First-principles data

Within r²SCAN+rVV10, monoclinic ordered Sn0.5Ge0.5S in P21/m is found to have a lattice thermal conductivity κa at 300 K from r2SCAN BTE calculations of 1.18 W/mK, a b-axis lattice thermal conductivity at 300 K from the Boltzmann transport equation with r2SCAN of 4.64 W/mK, a κL along c at 300 K (r2SCAN-BTE) of 1.33 W/mK, a phonon mean free path at which the normalized cumulative κL reaches 0.5 (BTE with r2SCAN, T = 300 K) of 13.6 nm, an average lattice thermal conductivity κL at 300 K without isotope scattering (Boltzmann transport equation, r2SCAN) of 2.43 W/mK and a four-phonon contribution to the total scattering rate of heat-carrying phonons at 300 K (BTE, r2SCAN) of 8.5 %. The (02-21) face of ferroelectric LiNbO3 was studied in r²SCAN, where its surface energy γ equals 1.17 J m-2. W2IrB2 in Immm was studied in r²SCAN, where its shear modulus μ equals 177 GPa and its elastic modulus (E) equals 454 GPa. rhombohedral CuScO3 in R3c was studied in r²SCAN+U, where its computed blueshift of the optical absorption onset from the electronic band gap equals 0.16 eV, its birefringence Δn at 589 nm equals 0.340 and its RI at 589 nm equals 2.64. Within DD-r²SCANH with spin-orbit coupling, monoclinic HfSnO4 in C2/c is found to have a computed band-gap energy of 5.84 eV. Within a switching path (energies and Berry phases in r²SCAN+U), Bi2FeInO6 in Pc is found to have an intrinsic coercive field of 31.2 MV/cm. rhombohedral MgBeTeS in R3m (temperature: 300) was studied in Boltzmann equation in PET-MAD, on a structure that the potential relaxed and DFT didn't, where its mean phonon thermal conductivity κph at 300 K from the Peierls-Boltzmann equation with a learned interatomic potential equals 26.65 W/mK, its BTE-calculated κ_latt in the direction of easiest heat flow at 300 K (ML interatomic potential) equals 31.12 W/mK, its lowest directional lattice thermal conductivity at 300 K from the Boltzmann transport equation with a machine-learning interatomic potential equals 17.72 W/mK, its max-to-min anisotropy ratio of the phonon thermal conductivity at 300 K from BTE calculations with a machine-learned force field equals 1.76, its direction-averaged LTC in the isotopically pure limit at 300 K (MLP-based phonon BTE) equals 29.14 W/mK and its mean relative phonon linewidth at 300 K (BTE, machine-learning potential) equals 0.61 %. Within r²SCAN with the gap of HSE06, with independent particles, cubic FeHfTe in F-43m is found to have a 365 nm k value of the film of 3.24 and a film n at 365 nm of 4.97.